First-principles data

the reaction Ru(EtCp)(dmpd)* → Ru(cyclo[C(CH2CH2)CHCHCHCH])(dmpd)* + H* on Ru(10-11) (dmpd: 2,4-dimethylpentadienyl) was studied in harmonic transition-state theory on RPBE//rev-vdW-DF2 (remark: the reactant is unbound in this method, so this means little), where its log10 k_fwd (s⁻¹) at 200 °C equals 0.1, its log10 k_fwd (s⁻¹) at 300 °C equals 2.2 and its log10 k_fwd (s⁻¹) at 400 °C equals 3.7.
An O atom (bonded to 2 In and 1 Ga; 3.14 Å from the defect) at an O vacancy holding one H (charge +1; as H on metal; the missing O was bonded to 1 In, 1 Ga and 1 Zn; nearest metals Zn at 2.0 Å, Ga at 2.0 Å, In at 2.5 Å, Ga at 2.7 Å and Ga at 3.1 Å) in glassy InGaZnO4 was studied in DFT (r2SCAN) (remark: such values missed their lab check; a learned potential made the glass), where its NQCC C_Q for ¹⁷O equals 5.62 MHz and its electric field gradient asymmetry parameter equals 0.42.
Within transition-state theory on ωB97M-V//r2SCAN+rVV10, the reaction [C4H12NSi]* + Mo(C6H6)2 → [C4H12NSi]Mo(C6H6)* + C6H6 at a full inhibitor layer of bis(dimethylamino)dimethylsilane (bound by SiMe2(NMe2)2 + H* → SiC4H12N* + C2H7N; 2.1 per nm²) on a-SiO2 slab with 4.1 surface OH per nm² (A = 1.45 nm², P = 10 Pa) (remark: not checked against measurements; a structure isn't fully relaxed; from a constrained structure, not a true saddle; one patch of a glass that a learned potential made; the slab has a lower form; with estimated vibrations) is found to have a log10 of the reaction probability at 250 °C of -18.8.
A Hf atom (in C6H18HfN3; bonded to 3 N, and to 3 O of the surface) of the adsorbed product of the step Hf(NMe2)4 → Hf(NMe2)3* + NMe2* on bare monoclinic HfO2(-111) (coverage 0.76 per nm²) was studied in PBEsol ΔSCF on r2SCAN+rVV10 geometries (remark: its lab check passed, but had no case like this; its calibration, in a metal, may not carry over; the product may have lower forms; less sure for a transition metal in a compound), where its Hf 4f7/2 binding energy (referenced to the vacuum level of the adsorbate-free surface, calibrated to one measured line) equals 20.83 eV.